Simulation summary

Within LDA, CoNiAl<sub>5</sub> (No. 8) is found to have a density of states within about 0.2 eV of the Fermi level of 0.517 states/eV per atom.

Within EAM (force field), Pt3Au2 (P-3m1) is found to have a bulk modulus of 205 GPa.

Within HSE06, RbCdIrBr<sub>4</sub>Cl<sub>2</sub> (No. 5) is found to have a density of 4.303 g/cm³, a mean distance to the nearest neighbour of 2.550 Å, a lattice constant a of 6.711 Å, a lattice constant b of 11.90 Å, a lattice constant c of 7.554 Å and a β of the conventional cell of 93.33 °.

CaSn2 (P-3m1) (+4.5% uniaxial strain along [11-20], other dimensions held) was studied in PET-OMat-S (machine-learned potential), where its energy relative to the unstrained cell equals 12.50 meV/atom and its uniaxial stress, positive in tension equals 2.536 GPa.